Computed values

Formula	Symmetry	Case	Theory	Remark	Result	experimental value
RuLiF6	R-3, rhombohedral	-	HISS	-	max. atomic spin moment ms 1.960 Bohr magnetons	-
calcium monotelluride	F-43m, cubic	-	PET-OMat-S (machine-learned potential)	without LO-TO splitting	maximum zone-center phonon frequency (no LO-TO splitting) 167 cm^-1	-
AlLi2BaS4	I222, orthorhombic	lattice fixed to that of BaAg2AlS4	vdW-DF-C09	-	theoretical energy gap 0.00 eV	-
MgCrO4	P21/c	on the lattice of MgMoO4	DFT (PBEsol)	-	lowest ω_opt(Γ) (< 0 if imaginary) 42.12 cm^-1	-
Zn3HgSe2Te2	P3m1, trigonal	+3% uniaxial strain parallel to [11-20]	DFT (r2SCAN)	-	mean lateral strain ε_lat -0.898 %	-
Ga2Pt2ScCa	P-3m1, trigonal	-	hybrid DFT (HSE06)	-	theoretical energy gap 0.00 eV	-
Y4Se3S	Pm-3m	-	DFT (r2SCAN)	-	lattice parameter a 5.706 Å; volumetric mass density 5.584 g/cm3; mean distance to the closest neighbouring atom 2.853 Å	-
AlIn2N3	P3m1, trigonal	-	revM11	-	theoretical energy gap 6.78 eV	-
ZnRu2W	Fm-3m, cubic	-	DFT (r2SCAN)	-	theoretical energy gap 0.00 eV	-
ditantalum pentoxide	Pmmn, orthorhombic	uniaxial [001] strain of +2%, laterally clamped	hybrid DFT (HSE06)	-	theoretical energy gap 4.09 eV	unstrained Ta2O5 (phase not stated): band gap = 4.0 eV
KCsSb2SSe3	P1, triclinic	(001)-plane biaxial strain: -2.25%, cell clamped out of plane	DFT (r2SCAN)	-	strain-induced change in total energy 2.914 meV atom⁻¹; avg. in-plane stress (+ = tension) -0.595 GPa	-
CuCoMn2Y2Ge4	C222, orthorhombic	-	MACE-MPA-0 (machine-learned potential)	-	ΔHf -0.52 eV atom⁻¹	-